DFT results

r²SCAN predicts that RuTa (Cmmm, no. 65) has a Re ε<sub>r</sub> at 633 nm wavelength of 6.8 and a dielectric loss factor ε″ at 633 nm wavelength of 26.
r²SCAN gives BiRu<sub>2</sub>Sc (Fm-3m, no. 225) a Re ε<sub>r</sub> at 633 nm wavelength of 15 and a dielectric loss factor ε″ at 633 nm wavelength of 31.
r²SCAN predicts that RuCaGe<sub>3</sub> (I4mm, no. 107) has a Re ε<sub>r</sub> at 633 nm wavelength of -6.6 and a dielectric loss factor ε″ at 633 nm wavelength of 17.
r²SCAN gives Y<sub>4</sub>SbAsS<sub>2</sub> (P2/m, no. 10) a Re ε<sub>r</sub> at 633 nm wavelength of 3.8 and a dielectric loss factor ε″ at 633 nm wavelength of 4.3.